amorphous Ta2O5 with 4.7 OH per nm², C atom (in C9H17N2Zr; bonded to H, 2 C and Zr; one of 5 alike) of the adsorbed product of the step O-H* + ZrCp(NMe2)3 → O-Zr(C5H5)(NMe2)2* + HNMe2, coverage 0.79 per nm² / r²SCAN+rVV10 (remark: one small patch, and a learned potential made the glass; the surface is metastable, as it has a lower form; the product may have lower forms) / r(C-H) 1.08 Å / minimum bond distance r_min(C–C) 1.41 Å / max. C-C bond distance 1.42 Å / r(C-Zr) 2.54 Å / vertical distance above the highest heavy atom of the adsorbate-free surface 2.0 Å
ferroelectric orthorhombic HfO2, H–Y defect pair (H_{i}–Y_{Hf}), charge 0, C1 symmetry, local vibrational mode: the highest of 2, mainly a stretch of O-H / r2SCAN / KE(defect H)/KE(mode) 0.94 / normalized kinetic energy distribution (KED) weight in the mode for a neighboring O atom 0.97 Å away from the defect's H 0.06
gaseous InCl2(hfac), name: dichloro(hexafluoroacetylacetonato)indium / ωB97M-V without VV10//ωB97X-D3(BJ) (remark: not checked against measurements) / rotationally averaged electronic polarisability in the static limit 19.8 Å^3
wurtzite GaN, F–In defect pair (F_{i}–In_{Ga}), charge -1, Cs symmetry / RPBE at r²SCAN's lattice (remark: further local modes may be missing) / interatomic distance d_F–Ga from the defect F, averaged over 3 adjacent Ga atoms 2.031 Å
hydroxylated bixbyite In2O3(111), with 3.4 bridging OH per nm², reaction O-H* + SnMe(NMe2)3 → O-SnMe(NMe2)2* + HNMe2 (first ligand exchange), 1.78 nm² cell / r²SCAN+rVV10 / ZPE(adsorbed state before reaction) − ZPE(separated reactants) -0.02 eV / change in zero-point energy from the separated reactants to the separated products 0.05 eV
monoclinic O2Zr (P21/c, No. 14), O-site C (C_{O}), on the O site with 4 Zr neighbours at a mean 2.21 Å, net spin 1 μB at charge -1 and 0 μB at charge -2 / DD-r²SCAN (remark: one charge is never the lowest (negative U); the host also self-traps holes; from an extrapolated curve; such barriers missed their lab check, and real ones can be far lower) / classical h⁺ capture barrier (CCD curve crossing, q_initial = -2) 1.61 eV
vacuum-separated ZrO2 (001) slab containing 6 cation planes and constructed from the non-centrosymmetric orthorhombic structure (space group Pca2_1), polar axis c, 1×2 cell, with 2 × (OH⁻ added on the positive face and H⁺ added on the negative face), doped with 1 Sn for Zr per 53 Å² cell, dopants in the middle layers / one-shot HSE06 on r²SCAN+rVV10 orbitals and geometries (remark: not checked against measurements; sensitive to the arrangement of H; the k-mesh can miss a band edge) / ionization potential E_vac − E_VBM at the positively polarized surface 7.62 eV / ionisation energy I of the surface with negative bound charge 6.58 eV / electron affinity (EA) on the face with positive polarisation charge 2.34 eV / EA of the negatively polarized surface 1.30 eV / calculated bandgap energy (counting any surface states) 5.28 eV
Ru(0001) with hcp-site O at one-quarter-monolayer coverage in a (2×2) arrangement, band of the Ru-O stretch of O bonded to C and three Ru (2 modes per cell) at the reacting site after the step MeOH → OMe* + H* (MeOH dissociates at a bond to H), 1.0 nm² cell / r²SCAN+rVV10 (remark: not checked against measurements; the product may have lower forms) / infrared intensity per cell for polarization perpendicular to the surface 1.3 km/mol
alpha-cristobalite SiO2 (101) surface carrying 4.9 × 10¹⁴ single silanols/cm², band of the antisymmetric Ir-C stretch of CH bonded to two C and Ir (mixed with the skeletal bend at CH bonded to two C and Ir; rock of CH2 bonded to two C; the higher in wavenumber of 2 such; 2 modes per cell) at the reacting site after the step O-H* + Ir(EtCp)(cod) → O-Ir(cod)* + EtCpH (cod = 1,5-cyclooctadiene), 1.6 nm² cell / PBEsol (remark: not checked against measurements; another conformer than in r2SCAN+rVV10; the product may have lower forms) / infrared intensity per cell for polarization perpendicular to the surface 0.1 km/mol
In on the P sublattice near the interface of an In0.5Ga0.5As film pseudomorphic to InP(001), 8.1 Å into the InP from interface 1, at a site bonded to 4 In / HSE06 (remark: one site in one model; one charge is only metastable; this method missed its lab check) / (-1/-2) charge transition level above the VBM of In0.5Ga0.5As 0.88 eV / (-1/-2) charge transition level below the CBM of In0.5Ga0.5As -0.36 eV / (-1/-2) charge transition level above the VBM of InP 1.34 eV / (-1/-2) charge transition level below the CBM of InP -0.02 eV
hydroxylated hexagonal La2O3(0001) at a coverage of 10.0 OH per nm², reaction O-AlCl2* + H2O → O-AlCl(OH)* + HCl (co-reactant's ligand exchange; following O-H* + AlCl3 → O-AlCl2* + HCl; the grafted Al is bonded to one O and one OH of the surface), 1.20 nm² cell / r²SCAN+rVV10 (remark: not checked against measurements; other bonds change too) / energy change on going from the separated reactants to the separated products 0.43 eV / energy of reaction from isolated reactants to adsorbed products, before any product desorbs 0.13 eV / desorption energy E_des (gaseous product) 0.29 eV
Sr- and Mo-codoped o-HfO2 (Pca2₁), Sr at 3.12% and Mo at 3.12% of the cation sublattice, stress-free, one quasi-random Hf30SrMoO64 cell, uniform polarization reversal with the polar and spacer layers swapping roles / HSE06 on r²SCAN+rVV10 geometries (remark: not checked against measurements; may be too low, as this method's own top may lie elsewhere; another path to the same state is lower) / energy barrier for polarization reversal 27.3 meV per formula unit